Calculated properties

A surface Ta atom (bonded to 5 N, and to S of the adsorbate; 0.1 Å below the adsorbate-free surface's top heavy atom) beside reacted SF4 (split into S (on Ta) and 4 × F (on Ta)) on bare cubic TaN(100), distorted (coverage 0.65 per nm²) was studied in PBEsol ΔSCF on r2SCAN+rVV10 geometries (remark: its lab check passed, but had no case like this; the thin slab distorts; the surface is metastable, as it has a lower form; the slab is probably too thin, so it may be 0.4 eV off; other products may be lower), where its Ta 4f7/2 chemical shift referenced to the substrate's own Ta 4f7/2 line equals 0.28 eV.